We ran HISS on substitutional Tc in Si (total spin moment of 1 μB in the 0 charge state and 0 μB in the -1 charge state) (remark: such barriers missed their lab check, and real ones can be far lower) and found that its classical e⁻ capture barrier (CCD curve crossing, q$_{initial}$ = 0) is 1.08 eV, its Marcus barrier for conduction-band electron capture by the 0 charge state is 1.12 eV and its non-radiative hole-capture barrier by Marcus theory, starting from charge state -1 is 1.78 eV.
When a pair made of Si-site Mg and Si-site Ti in 4H-SiC (at the h site of Si and the k site of Si, spin moment 3 μB in charge state +1 and 2 μB in charge state 0) is calculated with r2SCAN (remark: the spin is unsure; the pair isn't bound at some charges; one charge would lose its carrier to a band; such barriers missed their lab check, and real ones can be far lower), the E$_{b}$,p (classical, CC diagram, q = 0 before capture) is 0.11 eV and the non-radiative hole-capture barrier by Marcus theory, starting from charge state 0 is 0.11 eV.
We ran HSE06 on In-site Ir in bixbyite In$_{2}$O$_{3}$ (Ia$\bar{3}$) (6-coordinate In site, mean In–O bond length 2.18 Å, spin-only moments 2 μB (charge +2) and 1 μB (charge +1)) (remark: the host also self-traps holes; from an extrapolated curve; such barriers missed their lab check, and real ones can be far lower) and found that its E$_{b}$,p (classical, CC diagram, q = +1 before capture) is 0.09 eV.
We ran HISS on a pair made of Ga-site B and Ga-site Fe in GaN (total spin moment of 4 μB in the +1 charge state and 5 μB in the 0 charge state) (remark: may be a broken-symmetry spin state; the carrier changes its orbital on the way; from an extrapolated curve; such barriers missed their lab check, and real ones can be far lower) and found that its E$_{b}$,p (classical, CC diagram, q = 0 before capture) is 0.24 eV and its non-radiative hole-capture barrier by Marcus theory, starting from charge state 0 is 0.07 eV.
We ran DD-r2SCAN on Hf on Ga's site next to a vacancy of Ga in β-Ga2O3 (C2/m) (on the Ga site with 4 O neighbours at a mean 1.84 Å and the Ga site with 4 O neighbours at a mean 1.84 Å, net spin 2 μB at charge 0 and 1 μB at charge -1) (remark: it has rearranged away from the named sites; one charge is never the lowest (negative U); the host also self-traps holes; from an extrapolated curve; such barriers missed their lab check, and real ones can be far lower) and found that its E$_{b}$,p (classical, CC diagram, q = -1 before capture) is 0.41 eV.
We ran HSE06 on a pair made of O-site N and In-site Sn in InGaZnO$_{4}$ (P2/m) (cation-ordered cell, In site with 6 O neighbours (mean In–O 2.19 Å), O site with 1 Ga + 3 In neighbours (mean 2.15 Å), total moment 1 μB at q = +3 and 2 μB at q = +2, metastable configuration at q = +2) (remark: it has rearranged away from the named sites; one charge is never the lowest (negative U); the pair isn't bound at some charges; one vibration describes it poorly; from an extrapolated curve; such barriers missed their lab check, and real ones can be far lower) and found that its classical e⁻ capture barrier (CCD curve crossing, q$_{initial}$ = +3) is 0.18 eV, its Marcus barrier for conduction-band electron capture by the +3 charge state is 0.16 eV and its non-radiative hole-capture barrier by Marcus theory, starting from charge state +2 is 0.53 eV.
When a pair made of an O vacancy and H at an interstitial site in monoclinic HfO$_{2}$ (P2$_{1}$/c) (3-fold Hf-coordinated O site, mean distance 2.08 Å, total magnetic moment 1 μB for q = 0 and 0 μB for q = -1, metastable configuration for q = -1) is calculated with HSE06 (remark: one charge is never the lowest (negative U); one vibration describes it poorly; such barriers missed their lab check, and real ones can be far lower), the classical e⁻ capture barrier (CCD curve crossing, q$_{initial}$ = 0) is 0.14 eV and the Marcus barrier for conduction-band electron capture by the 0 charge state is 0.12 eV.
When a pair made of Hf-site Mg and H at an interstitial site in HfZrO$_{4}$ (Pc) (spin magnetic moments of 1 and 0 μB in charge states +2 and +1, respectively, metastable in charge state +1) is calculated with r2SCAN (remark: one charge would lose its carrier to a band; the host also self-traps holes; from an extrapolated curve; such barriers missed their lab check, and real ones can be far lower), the E$_{b}$,p (classical, CC diagram, q = +1 before capture) is 0.32 eV and the non-radiative hole-capture barrier by Marcus theory, starting from charge state +1 is 0.32 eV.